{"compound": "amorphous In-Ga-Zn-O (In:Ga:Zn = 1:1:4)", "system": "O atom (bonded to 1 In, 1 Ga and 2 Zn; 3.42 Å from the defect) at interstitial H (charge +1; as a hydroxyl; nearest metals Zn at 2.3 Å, Ga at 2.4 Å, Zn at 2.5 Å, Ga at 2.6 Å and Zn at 3.1 Å)", "method": "LAK on r2SCAN geometries", "remark": "such values missed their lab check; a learned potential made the glass; includes a lasting rearrangement of the glass", "oxygen-17 quadrupolar coupling C_Q [MHz]": -3.24}
{"compound": "amorphous In-Ga oxide (In:Ga = 1:2)", "system": "O atom (bonded to 1 In and 2 Ga at 1.83 to 2.18 Å) (the higher in coupling of 2 such), defect-free, quenched sample 8", "method": "HSE06 on r2SCAN geometries", "remark": "such values missed their lab check; a learned potential made the glass", "oxygen-17 quadrupolar coupling C_Q [MHz]": 6.49}
{"compound": "amorphous indium zinc oxide with an atomic In:Zn ratio of 1:3", "system": "O atom (bonded to 2 In and 2 Zn; 3.83 Å from the defect) at an O vacancy (charge +2; the missing O was bonded to 4 Zn; nearest metals Zn at 1.9 Å, Zn at 2.1 Å, Zn at 2.4 Å, Zn at 2.9 Å and Zn at 2.9 Å)", "method": "HSE06 on r2SCAN geometries", "remark": "such values missed their lab check; a learned potential made the glass", "oxygen-17 quadrupolar coupling C_Q [MHz]": -3.61}
{"compound": "amorphous indium zinc oxide with an atomic In:Zn ratio of 1:2", "system": "O atom (bonded to 2 In and 2 Zn at 1.97 to 2.28 Å), defect-free quenched configuration #3", "method": "HSE06 on r2SCAN geometries", "remark": "such values missed their lab check; a learned potential made the glass", "oxygen-17 quadrupolar coupling C_Q [MHz]": 2.75}
{"compound": "amorphous gallium zinc oxide with an atomic Ga:Zn ratio of 2:1", "system": "O atom (bonded to 3 Ga; 2.43 Å from the defect) at an O vacancy holding two H (charge 0; as two H on metals; the missing O was bonded to 2 Ga and 2 Zn; nearest metals Zn at 1.7 Å, Ga at 2.0 Å, Ga at 2.2 Å, Zn at 2.4 Å and Zn at 3.5 Å)", "method": "HSE06 on r2SCAN geometries", "remark": "such values missed their lab check; a learned potential made the glass", "oxygen-17 quadrupolar coupling C_Q [MHz]": 5.82}
{"compound": "amorphous indium zinc oxide with an atomic In:Zn ratio of 5:1", "system": "O atom (bonded to 4 In; 3.28 Å from the defect) at an O vacancy (charge +2; the missing O was bonded to 3 In and 1 Zn; nearest metals In at 2.2 Å, In at 2.3 Å, Zn at 2.7 Å, In at 2.7 Å and In at 3.4 Å)", "method": "LAK on r2SCAN geometries", "remark": "such values missed their lab check; a learned potential made the glass", "oxygen-17 quadrupolar coupling C_Q [MHz]": -2.09}
{"compound": "amorphous In-Ga-Zn-O (In:Ga:Zn = 3:2:1)", "system": "O atom (bonded to 1 In, 1 Ga and 1 Zn; 3.07 Å from the defect) at an O vacancy (charge +2; the missing O was bonded to 4 In; nearest metals In at 2.2 Å, In at 2.4 Å, In at 2.5 Å, In at 2.5 Å and In at 3.0 Å)", "method": "LAK on r2SCAN geometries", "remark": "such values missed their lab check; a learned potential made the glass", "oxygen-17 quadrupolar coupling C_Q [MHz]": 3.77}
{"compound": "amorphous indium zinc oxide with an atomic In:Zn ratio of 2:1", "system": "O atom (bonded to 3 In and 1 Zn; 3.81 Å from the defect) at interstitial H (charge -1; as a hydroxyl; nearest metals Zn at 2.5 Å, Zn at 2.6 Å, Zn at 2.6 Å, In at 2.7 Å and In at 2.8 Å)", "method": "r2SCAN", "remark": "such values missed their lab check; a learned potential made the glass; it may ionize in a larger cell; metals trap two of the electrons, and in HSE06 such forms are almost never as stable as charge +1", "oxygen-17 quadrupolar coupling C_Q [MHz]": -1.80, "asymmetry η_Q of the quadrupole coupling tensor": 0.81}
{"compound": "amorphous gallium zinc oxide with an atomic Ga:Zn ratio of 1:2", "system": "O atom (bonded to 2 Ga and 2 Zn at 1.92 to 2.07 Å), defect-free quenched configuration #7", "method": "HSE06 on r2SCAN geometries", "remark": "such values missed their lab check; a learned potential made the glass", "oxygen-17 quadrupolar coupling C_Q [MHz]": -2.77}
{"compound": "am-Ga2O3", "system": "O atom (neighbours Ga at 1.91 Å (which has 5 O), Ga at 1.92 Å (4 O), Ga at 1.96 Å (4 O); 2.16 Å from the defect) at an O vacancy (charge +2; the missing O was bonded to 3 Ga; nearest metals Ga at 1.9 Å, Ga at 2.4 Å, Ga at 2.7 Å, Ga at 3.0 Å and Ga at 3.2 Å)", "method": "r2SCAN", "remark": "such values missed their lab check; a learned potential made the glass", "oxygen-17 quadrupolar coupling C_Q [MHz]": 6.74, "asymmetry η_Q of the quadrupole coupling tensor": 0.38}
{"compound": "amorphous gallium zinc oxide with an atomic Ga:Zn ratio of 5:1", "system": "O atom (bonded to 3 Ga; 2.90 Å from the defect) at interstitial H (charge -1; as a hydroxyl; nearest metals Ga at 2.4 Å, Ga at 2.5 Å, Ga at 2.6 Å, Ga at 2.6 Å and Ga at 2.9 Å)", "method": "HSE06 on r2SCAN geometries", "remark": "such values missed their lab check; a learned potential made the glass; metals trap two of the electrons; includes a lasting rearrangement of the glass", "oxygen-17 quadrupolar coupling C_Q [MHz]": 5.69}
{"compound": "amorphous In-Ga-Zn-O (In:Ga:Zn = 10:1:1)", "system": "O atom (bonded to 2 In and 1 Ga at 1.83 to 2.19 Å), defect-free quenched configuration #7", "method": "HSE06 on r2SCAN geometries", "remark": "such values missed their lab check; a learned potential made the glass", "oxygen-17 quadrupolar coupling C_Q [MHz]": 5.33}
{"compound": "amorphous indium gallium oxide with an atomic In:Ga ratio of 2:1", "system": "O atom (bonded to 2 In and 2 Ga at 1.86 to 2.39 Å), defect-free quenched configuration #4", "method": "r2SCAN", "remark": "such values missed their lab check; a learned potential made the glass", "oxygen-17 quadrupolar coupling C_Q [MHz]": -3.82, "asymmetry η_Q of the quadrupole coupling tensor": 0.80}
{"compound": "am-In2O3", "system": "O atom (bonded to 4 In at 2.12 to 2.29 Å), defect-free quenched configuration #6", "method": "HSE06 on r2SCAN geometries", "remark": "such values missed their lab check; a learned potential made the glass; the sign means little, as η is near 1", "oxygen-17 quadrupolar coupling C_Q [MHz]": 1.89}
{"compound": "non-crystalline InGaZnO4 formed by cooling at 3 kelvin per picosecond", "system": "O atom (bonded to 3 In and 1 Ga; 2.26 Å from the defect) at interstitial H (charge -1; as a hydroxyl; nearest metals Zn at 2.5 Å, In at 2.6 Å, In at 2.7 Å, In at 2.7 Å and In at 2.7 Å)", "method": "r2SCAN", "remark": "such values missed their lab check; a learned potential made the glass; metals trap two of the electrons, and in HSE06 such forms are almost never as stable as charge +1; includes a lasting rearrangement of the glass", "oxygen-17 quadrupolar coupling C_Q [MHz]": -3.82, "asymmetry η_Q of the quadrupole coupling tensor": 0.55}
{"compound": "amorphous indium gallium oxide with an atomic In:Ga ratio of 3:1", "system": "O atom (bonded to 4 In; 2.63 Å from the defect) at an O vacancy (charge +2; the missing O was bonded to 3 In and 1 Ga; nearest metals In at 2.2 Å, Ga at 2.2 Å, In at 2.3 Å, In at 2.5 Å and In at 3.3 Å)", "method": "r2SCAN", "remark": "such values missed their lab check; a learned potential made the glass; the structure isn't a minimum in HSE06", "oxygen-17 quadrupolar coupling C_Q [MHz]": 2.19, "asymmetry η_Q of the quadrupole coupling tensor": 0.81}
{"compound": "amorphous In-Ga-Zn-O (In:Ga:Zn = 2:1:3)", "system": "O atom (bonded to 1 In and 3 Zn; 2.76 Å from the defect) at an O vacancy holding one H (charge +1; as H on metal; the missing O was bonded to 3 In and 1 Zn; nearest metals In at 2.0 Å, In at 2.1 Å, Zn at 2.5 Å, In at 2.6 Å and Zn at 3.2 Å)", "method": "LAK on r2SCAN geometries", "remark": "such values missed their lab check; a learned potential made the glass", "oxygen-17 quadrupolar coupling C_Q [MHz]": -1.05}
{"compound": "amorphous In-Ga-Zn oxide (In:Ga:Zn = 2:3:1)", "system": "O atom (bonded to 2 In and 2 Ga at 1.87 to 2.59 Å), defect-free, quenched sample 3", "method": "HSE06 on r2SCAN geometries", "remark": "such values missed their lab check; a learned potential made the glass", "oxygen-17 quadrupolar coupling C_Q [MHz]": 4.00}
{"compound": "amorphous In-Ga oxide (In:Ga = 1:1)", "system": "O atom (bonded to 2 In and 2 Ga; 3.58 Å from the defect) at an O vacancy (charge +2; the missing O was bonded to 2 In and 1 Ga; nearest metals In at 1.9 Å, In at 2.3 Å, Ga at 2.6 Å, Ga at 3.1 Å and In at 3.2 Å)", "method": "r2SCAN", "remark": "such values missed their lab check; a learned potential made the glass", "oxygen-17 quadrupolar coupling C_Q [MHz]": 2.62, "asymmetry η_Q of the quadrupole coupling tensor": 0.79}
{"compound": "amorphous In-Ga-Zn-O (In:Ga:Zn = 4:1:1)", "system": "O atom (bonded to 2 In, 1 Ga and 1 Zn; 3.11 Å from the defect) at interstitial H (charge +1; as a hydroxyl; nearest metals Ga at 2.7 Å, Ga at 2.7 Å, In at 2.8 Å, In at 2.8 Å and In at 3.0 Å)", "method": "HSE06 on r2SCAN geometries", "remark": "such values missed their lab check; a learned potential made the glass", "oxygen-17 quadrupolar coupling C_Q [MHz]": 2.66}
{"compound": "amorphous In-Ga oxide (In:Ga = 1:5)", "system": "O atom (bonded to 1 In and 2 Ga at 1.83 to 2.12 Å), defect-free, quenched sample 4", "method": "r2SCAN", "remark": "such values missed their lab check; a learned potential made the glass", "oxygen-17 quadrupolar coupling C_Q [MHz]": 5.22, "asymmetry η_Q of the quadrupole coupling tensor": 0.27}
{"compound": "amorphous In-Ga-Zn-O (In:Ga:Zn = 1:1:2)", "system": "O atom (bonded to 1 In and 2 Zn; 3.84 Å from the defect) at an O vacancy (charge 0; the missing O was bonded to 1 In and 2 Zn; nearest metals Zn at 1.9 Å, Zn at 2.0 Å, Ga at 2.7 Å, In at 2.7 Å and Zn at 3.5 Å)", "method": "HSE06 on r2SCAN geometries", "remark": "such values missed their lab check; a learned potential made the glass", "oxygen-17 quadrupolar coupling C_Q [MHz]": 4.90}
{"compound": "amorphous In-Ga-Zn oxide (In:Ga:Zn = 2:1:2)", "system": "O atom (bonded to 2 In and 1 Ga; 3.25 Å from the defect) at an O vacancy with one H 3.5 Å away (charge -1; as H on metal; the missing O was bonded to 1 In, 1 Ga and 1 Zn; the metals nearest to the vacant site are Zn at 1.7 Å, In at 1.9 Å, In at 2.4 Å, Zn at 3.3 Å and In at 3.4 Å)", "method": "HSE06 on r2SCAN geometries", "remark": "such values missed their lab check; a learned potential made the glass; it may ionize in a larger cell; metals trap two of the electrons, and in HSE06 such forms are almost never as stable as charge +1", "oxygen-17 quadrupolar coupling C_Q [MHz]": 5.07}
{"compound": "amorphous In-Ga-Zn oxide (In:Ga:Zn = 5:1:3)", "system": "O atom (bonded to 1 In and 2 Ga; 2.80 Å from the defect) at interstitial H (charge +1; as a hydroxyl; nearest metals Ga at 2.3 Å, In at 2.5 Å, Ga at 2.8 Å, In at 2.9 Å and Zn at 3.0 Å)", "method": "LAK on r2SCAN geometries", "remark": "such values missed their lab check; a learned potential made the glass; includes a lasting rearrangement of the glass", "oxygen-17 quadrupolar coupling C_Q [MHz]": 4.07}